Q: What does MS0 give for the (100) surface plane of tetragonal LaIrPdGa2 [P4/nmm, No. 129] (6.4 Å thick film) (remark: doubtful)?
A: The electronic DOS in a window of about ±0.2 eV centered on the Fermi energy is 0.543 states/eV per atom.